First-principles data

Crystal & Space group & System & Method & Result \\
\hline
BiFe$_{2}$Li$_{3}$O$_{6}$ & No. 12 & - & PBE+U & volume per atom 11.1 A^3/atom \\
Co$_{6}$FeMn & No. 123 & - & MEAM (force field) & volume per atom 11.2 A^3/atom \\
C$_{7}$Si & No. 215 & +1.6% equibiaxial strain in (001) & GFN1-xTB (tight binding) & lowest zone-center optical phonon frequency (negative if imaginary) 487.4 cm⁻¹ \\
Si3Ge & P-4m2 & - & r2SCAN meta-GGA & G$_{Hill}$ 65.48 GPa; Hill-averaged Young's modulus 158.8 GPa; C$_{11}$ 188.0 GPa; C$_{12}$ 30.22 GPa; C$_{13}$ 58.56 GPa \\